Computed values

non-crystalline Al2O3 with 7.2 surface OH groups per square nanometer, reaction MoF6 → MoF5* + F* at a full inhibitor layer of (dimethylamino)trimethylsilane (bound by SiMe3(NMe2) + H* → SiC3H9* + C2H7N; 2.7 per nm²), 1.11 nm² supercell / r2SCAN+rVV10 (remark: not checked against measurements; one patch of a glass that a learned potential made; the slab has a lower form) / saddle-point energy relative to the isolated reactants 1.66 eV / activation barrier relative to the adsorbed state 2.20 eV / transition-state energy difference between the inhibited and uninhibited surfaces (inhibited − uninhibited, each at its best site) 3.46 eV / E(adsorbed products) − E(separated reactants) -0.27 eV
amorphous In-Ga-Zn oxide (In:Ga:Zn = 10:1:1), O atom (bonded to 4 In; 3.99 Å from the defect) at interstitial H (charge -1; as H on metal; nearest metals Zn at 1.8 Å, In at 2.0 Å, In at 2.1 Å, Zn at 3.2 Å and In at 3.3 Å) / LAK on r2SCAN geometries (remark: such values missed their lab check; a learned potential made the glass; usually not the lowest form at this charge) / ¹⁷O C_Q -0.83 MHz
gas-phase reaction B(iPr)3 → BH(iPr)2 + propene / PBE0-D3(BJ) (remark: not checked against measurements) / reaction enthalpy at 298 K 130.4 kJ/mol / ΔS_rxn at 298 K and 1 bar 193 J/(mol K)
the gas-phase oxidative addition Ru(acac)2(CO) + NH3 → RuH(acac)2(NH2)(CO), acac: acetylacetonate / PBE0-D3(BJ)//ωB97X-D3(BJ) (remark: the same calculation in ωB97M-V missed its lab check on activation energies) / activation enthalpy at 298 K relative to the separated reactants on the singlet surface 201.6 kJ/mol